AgTi5Sb3 (P63/mcm) | DFT (r2SCAN) | Ti–Ag nearest-neighbor distance: 2.74 angstrom | Ti–Sb nearest-neighbor distance: 2.78 angstrom | nearest-neighbour Ti–Ti distance: 2.79 angstrom
Zr3Ag3S8 (R-3m) | DFT (r2SCAN) | Ag–S nearest-neighbor distance: 2.49 angstrom | Zr–S nearest-neighbor distance: 2.56 angstrom
CsNpVCl6 (P312) | r2SCAN+U | V–Cl nearest-neighbor distance: 2.52 angstrom | Np–Cl nearest-neighbor distance: 2.76 angstrom | Cs–Cl nearest-neighbor distance: 3.49 angstrom
CmPoBr (P4/nmm) | r2SCAN+rVV10 | Cm–Br nearest-neighbor distance: 3.09 angstrom | Cm–Po nearest-neighbor distance: 3.27 angstrom